Crystal	Symmetry	Functional	Remark	Average electron effective mass [m_e]
HfSi2GeO8	#71	DFT (r2SCAN)	-	0.39
PbSn2ZnSe2S2	#8	HLE16	-	0.57
Ba2InAsO6	#225	DFT (r2SCAN)	-	0.16
Mg3Se2Te	Imm2	HLE16	-	0.28
W2MoS5Te	#8	r2SCAN+D3(BJ)	doubtful	0.67
ScGaAl2N4	P-42m	DFT (PBEsol)	-	0.31
Lu2Si2Se7	C2/m	hybrid DFT (HSE06)	-	0.30
LiLuTe2	#166	LDA (VWN)	-	0.38
Cs4Ba3SrAs2Sb2	Fmm2	DFT (r2SCAN)	-	0.28
ScSbS2	#1	MGGAC	-	0.59
ScWN3	#40	DFT (PBEsol)	-	0.96
Lu4N2Te2Se	C2/m	r2SCAN+D3(BJ)	-	0.49
Sr2ZnI6	C2/m	r2SCAN+rVV10	-	0.60
MgHgBeS3	#44	DFT (r2SCAN)	-	0.24
CaTlSeBr	#160	rVV10	-	1.19
Ca2MgPAs	#36	DFT (r2SCAN)	-	0.38